First-principles data

* Ca₃PbS₄ (Pm3̄m): r²SCAN+rVV10 formation energy -2.02 eV/atom
* O₃₂Se₁₅Ti (Cm): HSE06+D3 calculated band gap 4.61 eV
* C₂NY₆ (C2/m): r²SCAN+rVV10 formation energy -0.72 eV/atom
* millerite (NiS) (R3m), (022̄1) facet: the study of adsorption in HSE06 (starting from r²SCAN's structures) adsorption energy of H by HSE06 -0.47 eV, adsorption energy of CO by HSE06 -0.917 eV, adsorption energy of H less that of CO by HSE06 0.45 eV
* Ca4Ni3(CN)2C (C2/m): r2SCAN meta-GGA shear modulus 38 GPa, Young's modulus 99 GPa
* Ag2HgSiSe4 (I-42m): the study of doping limits (r²SCAN+rVV10, against HSE06's band edges) n-type doping limit below the conduction-band bottom 0.249 eV
* MgZr6Sn (P-6m2): r2SCAN meta-GGA density 6.39 g/cm³, energy above competing phases 23 meV/atom, cohesive energy 5.08 eV/atom, states at Fermi level 0.44 per eV per atom
* spinel CdDy₂S₄: r²SCAN+rVV10 density 5.36 g/cm³, energy above competing phases 16 meV/atom [lab value: density = 5.28 g/cm³ (spinel, calculated from lattice parameter)]
* double perovskite La₂LiMoO₆: r²SCANh formation energy -3.03 eV/atom
* Ir₃O₈Sr₂ (R3̄m): r2SCAN meta-GGA (remark: the magnetic order is undecided) magnetic moment 0.07 μB/atom
* (3 0 1̄)-oriented AsMg₂P₃Si₂ surface (C2): r2SCAN meta-GGA adsorption energy of whole H2 in r2SCAN -0.13 eV
* LiV6Se8 (P1), (010) surface: r2SCAN meta-GGA adsorption energy of H by r2SCAN 0.19 eV
* GeMn₇Mo₈O₄₈Sr₁₆ (P1̄): r²SCAN+U magnetic moment 0.06 μB/atom
* F₃₂LaNi₄Y₇ (Cm): r²SCAN+U volume 13.1 Å³/atom
* AlAsCdTe (R3m): HSE06 hybrid DFT calculated band gap 1.13 eV
* Y15Ag16GaSe32 (P1), (01-1) surface: r2SCAN meta-GGA (remark: perhaps lowered by a distortion) surface energy 0.56 J/m2